According to HSE06 hybrid DFT, the Ir(Ga) defect in monoclinic InGaZnO4 (space group P2/m) (ordered cation distribution, stable (not metastable) configuration for each charge state) (remark: not checked against measurements) has a relaxation volume (charge +1, Fermi level at the valence band top) of 6.8 Å³ and a relaxation volume (charge +1, Fermi level at the conduction band bottom) of 10.5 Å³.

According to r2SCAN+rVV10, perovskite-phase SrTiO3 (R3c film in (110) orientation, strained 0% along both in-plane directions) (remark: not checked against measurements; its symmetry isn't settled) has a strain energy relative to the stress-free cell of 0.0 meV per formula unit and a mean in-plane stress (positive if tensile) of -0.1 GPa.

At the r2SCAN on r2SCAN+rVV10 geometries level, the reaction Si-N + H2S → Si-SH + H-N of one molecule with one Si-N bond in a-SiN:H with 20 at.% H (Si44N62H26 model) (at one 1.79 Å bond picked for a low transition state, with the attacked Si bonded to 1 H and 3 N, and the leaving N to 1 H and 2 Si at angles of 119° and 126° to the bond) (remark: the same calculation in r2SCAN+rVV10 missed its lab check on reaction energies; the glass is a bond-switching model; includes a lasting rearrangement of the glass) shows a reaction energy (from the free gas and the empty glass, negative if favourable) of -0.08 eV.

According to r2SCAN ΔSCF, an In atom (neighbours O at 2.10, 2.11, 2.15, 2.16, 2.29 and 2.41 Å; nearest metal In at 3.15 Å) in amorphous multicomponent oxide with In, Ga and Zn cations in a mole ratio of 2:2:1 (sample 8, generated by quenching, no defect introduced) (remark: not checked against measurements; a learned potential made the glass) has a core-level In 3d binding-energy shift (relative to its element's mean in the defect-free film) of -0.20 eV.

According to HISS, a Si dangling bond (backed by three Si) with added H near the interface of SiO2 on Si(001) (model 3) (Si side of interface 2, d = 0.9 Å) (remark: one site in one model; a lower structure may be missing; the same calculation in HSE06 missed its lab check) has a passivation reaction energy (negative if exothermic) exchanging atoms with H2 molecules (Fermi level at mid-gap of Si) of -1.17 eV.

At the rev-vdW-DF2 level, SiHF3* → SiF3* + H* on the Si-terminated tetragonal MoSi2(112) surface (remark: not checked against measurements) shows a reaction energy (each species adsorbed separately) of -1.00 eV.

According to r2SCAN+rVV10, the etch step *NbCl2 + *Cl → NbCl3(g) (the Nb is an adatom, and takes Cl from the terrace) on Nb(110) + 3.3 Cl nm⁻² (terrace) (simulation cell with a 1.23 nm² cross-section parallel to the surface) has a Bader charge of the reacting Cl atom at the transition state of -0.73 e.

According to harmonic transition-state theory on RPBE//rev-vdW-DF2, the reaction Ni(CH3N(CH3)CH2C(CH3)O)(dmap)* → Ni(dmap)* + CH3N(CH3)CH2C(CH3)O* on Si-terminated NiSi2(111) (dmap: 1-dimethylamino-2-propoxide) has a log10 of the forward rate constant in s⁻¹ (200 °C) of 8.7, a log10 of the forward rate constant in s⁻¹ (300 °C) of 9.5, a log10 of the forward rate constant in s⁻¹ (400 °C) of 10.0 and a log10 of the backward rate constant in s⁻¹ (300 °C, per site at unit coverages) of -1.7.

At the PBE0-D3(BJ)//ωB97X-D3(BJ) level, the gas-phase ion-pair formation e⁻ + AlMe2(OPh) → AlMe(OPh)⁺ (rearranged) + CH3⁻ + e⁻ (remark: not checked against measurements) shows a thermochemical threshold energy at 0 K of 9.81 eV.

At the rev-vdW-DF2 level, bond scission in COOH* to give CO* and OH* on a β-Mo2N(001) slab terminated by Mo and N atoms shows a C-O distance in the transition state (breaking bond) of 1.84 Å, a magnitude of the transition state's imaginary frequency (rigid slab) of 286 cm-1, a net Bader charge on the adsorbate in the transition state of -0.96 e and a zero-point correction to the forward barrier of -0.05 eV.

At the ωB97M-V//ωB97X-D3(BJ) level, gaseous FeF2(CO)3 (name: tricarbonyldifluoroiron) shows a Fe 3d share of the orbital emptied by vertical ionization of 90 %, a C 2p share of the orbital emptied by vertical ionization of 5 % and a root-mean-square radius of the orbital emptied by vertical ionization of 1.1 Å.

According to r2SCAN meta-GGA, Mo (bcc) sigma-5 (310)[001] symmetric tilt boundary containing Sc (solute on the Mo site 2.1 Å away from the interface plane, boundary area of 0.78 nm² per solute atom) (remark: this method missed its lab check) has a segregation energy from a substitutional site in bulk Mo (negative if bound) of 0.09 eV.

At the HISS + transition-state theory with a kT/h prefactor level, a Ge dangling bond (backed by two Ge and one O) near the interface of Al2O3 on Ge(001) (0.3 Å into the Ge from interface 2, the lower (001) face of Ge against Al2O3, total charge +1, reaction: Ge-H + H on an anion → bare Ge + H2) (remark: one path at one site in one model; not checked against measurements) shows a log10 of the zero-point-corrected forward rate per second (at 125 °C) of -4.9 and a log10 of the zero-point-corrected forward rate per second (at 400 °C) of 2.6.

According to PBEsol + Boltzmann transport with a constant relaxation time, pyrite-type CuS2 (r2SCAN lattice parameters and atomic positions) (remark: the same calculation in r2SCAN missed its lab check on Hall coefficients for a constant mean free path) has an ordinary weak-field Hall coefficient at 295 K (negative if electron-like) of 2.81 ×10⁻¹⁰ m³/C.

At the rev-vdW-DF2 level, OH_ads → H_ads + O_ads on the (10-11) surface of ruthenium (remark: this method missed its lab check) shows an activation barrier from the adsorbed reactant of 0.73 eV.

According to ωB97M-V//ωB97X-D3(BJ), gaseous GeCl2(SMe2) (name: dichloro(dimethyl sulfide)germanium) has a change in the cation's energy on relaxing from the neutral's geometry of -0.55 eV.

At the HSE06-D3(BJ)//r2SCAN+rVV10 level, the reaction Hf(NMe2)* + F* + Ga(NMe2)3(g) → Hf(NMe2)2* + GaF(NMe2)2(g) at a top Hf atom (originally bonded to 5 F and 1 O) on amorphous HfO2 with 6.7 F per nm² (1.19 nm² cell) (remark: not checked against measurements; one patch of a glass that a learned potential made; the surface is metastable, as it has a lower form) shows a reaction energy of the ligand's uptake of -0.11 eV.

According to LDA on r2SCAN+rVV10 geometries, the short-circuited Mo(110)/Pca2_1-Hf0.5Zr0.5O2(001)/Mo(110) heterostructure (8 cation planes thick, ordered alloy, bcc Mo strained to fit the film, single domain, polarization counted from cubic fluorite, with Si in place of all the outermost cations at its top interface, polarized toward the top interface) (remark: not checked against measurements; an interface reacted) has a shift of the top interface's electron barrier from the stoichiometric interface's of -0.51 eV.

According to PBE0-D3(BJ)//ωB97X-D3(BJ), dissociative electron capture by gaseous B2(OH)4 to give HOB(OH)B(O)OH + H⁻ (parent molecule: tetrahydroxydiboron) (remark: not checked against measurements) has a thermochemical threshold energy at 0 K of 3.75 eV.

At the binary-encounter-Bethe (BEB) theory on Hartree-Fock orbitals with an ωB97M-V threshold level, gaseous S(O)H (name: hydridooxosulfur) (remark: not checked against measurements) shows a total electron-impact ionization cross section at 100 eV of 4.70 Å², a total electron-impact ionization cross section at 200 eV of 3.83 Å², a total electron-impact ionization cross section at 500 eV of 2.29 Å² and a total electron-impact ionization cross section at 1000 eV of 1.40 Å².

According to B3LYP-D4/C-PCM with 12 explicit outer waters, C4H6O6 in aqueous solution (singlet, protonated at alcohol O ×2 and carboxyl O ×2; ligand, in any protonation state: L-tartrate) has a mean number of hydrogen bonds donated to the outer waters of 3.3 and a mean number of hydrogen bonds accepted from the outer waters of 5.

According to DFT (PBEsol), the band of the Si-H stretch of SiH bonded to two Ge (one mode per cell) at the reacting site after the step H* + H* → H2(g) (with both atoms from the first of two neighbouring top atoms that aren't dimerised (SiH-H and SiH-H); each site atom also has an outer H) on H-covered Ge(001)-2×1, with its top layer of Si (cell covering 2.6 square nanometres) (remark: not checked against measurements; the product may have lower forms; rough, from few k-points) has an infrared intensity (per cell, summed over both in-plane directions) of 1.1 km/mol.

According to PBE0-D3(BJ), gaseous TaEt4 has a Ta-C distance (centre to ligand) of 2.137 Å, an intrinsic atomic orbital charge on the central Ta of 1.32 e and a Bader charge on the central Ta of 2.03 e.

According to r2SCAN+rVV10//rev-vdW-DF2, the reaction cyclo[CH(SiI)CHCHCHCH]* → (Cp)* + SiI* on Ni/Si-terminated NiSi(111) (remark: the same calculation in rev-vdW-DF2 missed its lab check; the barrier may be too low, as DFT didn't follow the whole path) has an activation barrier from the adsorbed reactant of 0.65 eV.

At the ωB97M-V/SMD//B3LYP-D4 with no outer waters level, the aqueous conversion of [SbF4(H2O)]⁻ (distorted square pyramidal, singlet) to [SbF4]⁻ (seesaw, singlet) (balanced by liquid water) (remark: not checked against measurements) shows a standard Gibbs energy change at 25 °C of -15.9 kJ/mol.

According to HSE06-D3//r2SCAN+rVV10, GaEt3 adsorbed on hydroxylated anatase TiO2(001), with 4.7 terminal OH per nm² (not dissociated, surface concentration 0.78E14 cm-2) (remark: not checked against measurements; the real surface's reconstruction is left out) has an adsorption energy (negative if bound) of -1.15 eV.

At the HSE06 on r2SCAN+rVV10 geometries level, the H-WSTe/WSe2 van der Waals bilayer (AbA CaC, upper layer ordered Te-W-S from the interface) (registry given bottom first, anions in caps, strained to a shared lattice constant a) (remark: not checked against measurements) shows a calculated band gap of 1.16 eV.

At the optB88-vdW//PBE0-D3(BJ) level, the gas-phase reaction HfI4 → HfI3 + I (remark: not checked against measurements) shows a reaction enthalpy at 298 K of 353.9 kJ/mol.

According to RPBE, the Va(Si) defect in hexagonal TaSi2 (space group P6222) (remark: the same calculation in r2SCAN missed its lab check on diffusion in compounds) has an effective formation energy (stoichiometric crystal at 300 °C) of 1.77 eV.

According to LDA on r2SCAN+rVV10 geometries, a free-standing (-111) slab of monoclinic (P21/c) ZrO2 with 5 cation layers (2-by-1 cell, both faces clean) (remark: not checked against measurements) has a surface energy (mean of both faces) of 1.29 J/m², an energy relative to the bulk monoclinic (P21/c) phase of 358.9 meV per cation and a magnitude of the difference between its faces' vacuum levels of 0.00 eV.

At the r2SCAN meta-GGA level, CaF2 (space group Fm-3m) (fluorite-type structure, in shear on (001) along [100], other stresses relaxed) shows a strain normal to the plane (at 1.4% shear strain) of 0.0 %, a strain normal to the plane (at 3.5% shear strain) of 0.0 %, a strain normal to the plane (at 7% shear strain) of 0.1 %, a strain normal to the plane (at 10.5% shear strain) of 0.1 %, a strain normal to the plane (at 14% shear strain) of 0.3 % and a strain normal to the plane (at 17.5% shear strain) of 0.5 %.

According to DFT (PBEsol), Cu occupying Ru sites at the coincidence-lattice interface of RuAl(110) against Si-terminated SiC(111) of the 3C polytype (solute coverage 1 atom per 1.64 nm², 13:20 coincidence cell, 16.1° rotation, SiC strained 0.8% and -1.3%) (remark: not checked against measurements; an idealized interface, with no sites tried inside the SiC) has a segregation energy from a substitutional site in bulk RuAl (negative if bound) (most stable site) of -0.42 eV.